Formula, Case, Functional, Remark, Result
(101) face of alpha-cristobalite SiO2 carrying 4.9 hydroxyls per square nanometre as single silanols, "C atom (bonded to H and 2 C; one of 4 alike) of intact adsorbed ScCp3, coverage 0.61 per nm²", PBEsol ΔSCF on r2SCAN+rVV10 geometries, "not checked against measurements; partly dissociated, with a bond stretched by over 18%", "core-level C 1s binding-energy shift (relative to C bonded to H, 2 C and Sc in gaseous ScCp3) -1.19 eV"
hydroxylated α-Al2O3(0001) slab carrying 15.3 bridging OH groups per square nanometer of surface, "C atom (in C13H17HfO; bonded to 3 C) of the adsorbed product of the step O-H* + Hf(MeCp)2Me(OMe) → O-Hf(MeCp)2(OMe)* + CH4, coverage 0.73 per nm²", HSE06 ΔSCF on r2SCAN+rVV10 geometries, not checked against measurements; the product may have lower forms, core-level C 1s binding-energy shift (relative to C bonded to 3 C and Hf in gaseous Hf(MeCp)2Me(OMe)) -2.74 eV
Ru(0001) with one hcp-bound O atom per four top-layer Ru atoms (2×2 periodicity), "C atom (bonded to H and 2 C) of intact adsorbed hexafluoroacetylacetone (enol), coverage 0.99 per nm²", PBEsol ΔSCF on r2SCAN+rVV10 geometries, not checked against measurements, "core-level C 1s binding-energy shift (relative to C bonded to H and 2 C in gaseous Hhfac, after adding the adsorbate-free surface's work function) -2.30 eV"
OH-terminated amorphous HfO2 (6.7 OH nm⁻²), "C atom (bonded to 3 H and C) of intact adsorbed BuOH, coverage 0.84 per nm²", PBEsol ΔSCF on r2SCAN+rVV10 geometries, "not checked against measurements; one small patch, and a learned potential made the glass", core-level C 1s binding-energy shift (relative to C bonded to 3 H and C in gaseous BuOH) -1.00 eV
"p(2×1)-O/Mo(110) (0.5 ML, threefold hollow)", "C atom (in C6H15O3Si; bonded to 2 H, O and C; one of 3 alike) of reacted Si(OEt)4 (split into C6H15O3Si (on Mo and O) and C2H5O (on Mo)), coverage 0.89 per nm²", r2SCAN ΔSCF on r2SCAN+rVV10 geometries, not checked against measurements; other products may be lower; the hole is probably overscreened in this small cell, "core-level C 1s binding-energy shift (relative to C bonded to 2 H, O and C in gaseous Si(OEt)4, after adding the adsorbate-free surface's work function) -0.17 eV; final-state (screening) part of the C 1s shift (relative to C bonded to 2 H, O and C in gaseous Si(OEt)4, after adding the adsorbate-free surface's work function) -1.57 eV"
silicon, "carbon-boron pair (C(i)–B(Si)), charge -1, atom: C with 1 B at 1.48 Å and 2 Si at 1.83 Å, part of the defect", HSE06 ΔSCF on r2SCAN geometries, such values missed their lab check; one k-point can split like atoms by about 0.3 eV, ΔEB(C 1s) relative to C_Si (q = 0) -2.96 eV
bare RuAl(110), "C atom (bonded to H, 2 C and Ru; one of 4 alike) of intact adsorbed tricarbonyl(1,3-cyclohexadiene)ruthenium, coverage 1.00 per nm²", PBEsol ΔSCF on r2SCAN+rVV10 geometries, not checked against measurements, "core-level C 1s binding-energy shift (relative to C bonded to H, 2 C and Ru in gaseous Ru(chd)(CO)3, 1.43, 1.51 and 2.22 Å from its heavy neighbours, after adding the adsorbate-free surface's work function) -1.52 eV"
bare (111)-oriented iridium surface, "C atom (in C2H6B; bonded to 3 H and B) of reacted BMe3 (split into C2H6B (on Ir) and CH3 (on Ir)), coverage 0.98 per nm²", PBEsol ΔSCF on r2SCAN+rVV10 geometries, not checked against measurements; other products may be lower, "core-level C 1s binding-energy shift (relative to C bonded to 3 H and B in gaseous BMe3, after adding the adsorbate-free surface's work function) -1.34 eV"